First-principles data

compound; space group; system; method; remark; result
Hf₃AuCu₂Zn₃; P-62m; (10-10) face, 6.0 Å thick layer; DFT-HSE06; -; E_vac − E_F 3.86 eV
lacunar spinel Nb₄GaS₈; -; neutral missing S atom (4-fold site), 26-site supercell, all Δμ = 0 relative to the elemental phases; DFT-r2SCAN; doubtful: it includes the strain energy of another functional's geometry; defect formation enthalpy ΔH_f 3.04 eV
antifluorite K₂Po; -; (111) face, 4.8 Å thick layer; DFT-HSE06; -; calculated direct gap E_g,dir 2.400 eV
RbCdZrF₇; Cmcm; Cd-site Hg, 1-in-4 replacement; DFT-HSE06; -; "calculated largest spacing between adjacent energy levels near the Fermi level 6.055 eV; calculated gap between the highest occupied and lowest unoccupied levels 6.055 eV"
Ag₄CdHgSi₂Se₂Te₆; Cm; -; DFT-HSE06; -; formation energy referenced to the P1 phases of Ag₂CdSiSeTe₃ and Ag₂HgSiSeTe₃ 0.242 meV atom⁻¹
TaRhCu₄; F-43m; -; PET-OMat-S (machine-learned potential); -; average volume per atom 12.9 Å3/atom
YAg₂Si₂; I4/mmm; neutral Si-on-Ag antisite defect, supercell of 25 atoms; DFT-r2SCAN; -; "mean outward displacement of first-shell atoms from the defect site -0.076 Å; maximum displacement of a host atom from its unrelaxed position 0.077 Å"
CsLuTe₂; P6₃/mmc; -; mBEEF; -; hole effective mass (harmonic mean over directions) 0.445 mₑ